Computed values

| crystal | space group | system | functional | remark | formation energy [eV] |
|---|---|---|---|---|---|
| C4 Nb1 Ta6 V1 | P3m1 | neutral C monovacancy (site 2 of 4), relative to the pure elements, supercell of 48 atoms | MACE-MPA-0+D3(BJ) (machine-learned potential) | - | 2.76 |
| C3 Ge5 Si5 Sn3 | Pm | neutral Si monovacancy (site 2 of 5), relative to the pure elements, supercell of 32 atoms | rev-vdW-DF2 | doubtful: it includes the strain energy of another functional's geometry | 2.09 |
| MgCdZn2Te4 | Pm | neutral Zn-on-Cd antisite, 32-atom cell, from the pure elements | DFT (LDA) | doubtful: it includes the strain energy of another functional's geometry | 0.01 |
| B2 Ir1 Ta2 | P4/mbm | neutral Ir monovacancy, relative to the pure elements, supercell of 30 atoms | DFT-PBEsol | - | 3.30 |
| ordered Sn0.1875Ge0.75Si0.0625 | P3m1 | neutral Sn monovacancy (site 3 of 3), relative to the pure elements, supercell of 48 atoms | hybrid DFT (HSE06) | doubtful: it includes the strain energy of another functional's geometry | 2.35 |
| Ag1 Au4 Ga2 La1 | R-3m | neutral La self-interstitial, relative to the pure elements, supercell of 32 atoms | hybrid DFT (HSE06) | doubtful: it includes the strain energy of another functional's geometry | 1.48 |
| ordered YPt2In0.5Ga1.5 | P-4m2 | neutral Ga monovacancy (5-fold site), relative to the pure elements, supercell of 30 atoms | TM | doubtful: it includes the strain energy of another functional's geometry | 2.17 |
| Cd4 Mg2 Se7 Zn1 | R3m | neutral Cd monovacancy (site 2 of 4), relative to the pure elements, supercell of 42 atoms | DFT (r2SCAN) | - | 3.96 |
| B1 Fe6 Si2 | P31m | neutral Fe-on-Si antisite, relative to the pure elements, supercell of 27 atoms | DFT-PBEsol | doubtful | 1.84 |
| B1 Se1 | - | neutral B-on-Se antisite in a sheet, B-rich case, periodic cell with 36 atoms | TM | doubtful: it includes the strain energy of another functional's geometry | 2.75 |
| O4 Si1 Ti1 | P63mc | neutral O monovacancy (site 1 of 2), relative to the pure elements, supercell of 36 atoms | DFT (r2SCAN) | - | 5.94 |
| rock salt InN | - | neutral Co interstitial, relative to the pure elements, supercell of 32 atoms | hybrid DFT (HSE06) | doubtful: it includes the strain energy of another functional's geometry | 4.58 |
| F6 Ga1 Y1 | Fm-3m | neutral Y monovacancy, relative to the pure elements, supercell of 32 atoms | DFT-PBEsol | - | 20.30 |
| Sr2PtZn3Ga4 | P-4m2 | neutral Ga vacancy (site 3 of 3), 30-atom cell, from the pure elements | DFT (r2SCAN) | - | 1.30 |
| Ga1 Pt1 Zr1 | P63/mmc | neutral Zr-on-Pt antisite, relative to the pure elements, supercell of 36 atoms | PET-MAD-S 1.6 (machine-learned potential) | - | 2.32 |
| SrCa3Pt | Pm-3m | neutral Sr-on-Pt antisite, 40-atom cell, from the pure elements | SCAN | doubtful: it includes the strain energy of another functional's geometry | 5.05 |
| Mg4 Nb1 Pd5 | P4/mmm | neutral Pd monovacancy (site 2 of 3), relative to the pure elements, supercell of 40 atoms | DFT (r2SCAN) | - | 2.37 |
| Al1 C4 Ti8 | C2/m | neutral H interstitial, relative to the pure elements, supercell of 26 atoms | PET-OMAD-S (machine-learned potential) | - | -0.59 |
| Cs3ReO5 | Cmcm | neutral O vacancy (site 2 of 3), 36-atom cell, from the pure elements | DFT-PBEsol | - | 3.35 |
| In6PAs2Sb3 | Cm | neutral As vacancy (site 2 of 2), 24-atom cell, from the pure elements | BEEF-vdW | doubtful: it includes the strain energy of another functional's geometry | 1.58 |
| MgRuAs | Pnma | neutral As interstitial, 24-atom cell, from the pure elements | MACE-MPA-0 (machine-learned potential) | - | 2.29 |
| Pt1 Ru1 | P4/nmm | neutral Ru-on-Pt antisite, Ru-rich case, periodic cell with 36 atoms | DFT (r2SCAN) | - | 0.30 |
| C4 Hf6 N3 Nb1 | Cm | neutral N monovacancy (site 2 of 3), relative to the pure elements, supercell of 42 atoms | PET-OMAD-S (machine-learned potential) | - | 2.49 |
| Fe1 Hf1 Pd6 | P63/mmc | neutral Pd monovacancy (site 2 of 2), relative to the pure elements, supercell of 32 atoms | DFT (r2SCAN) | - | 1.87 |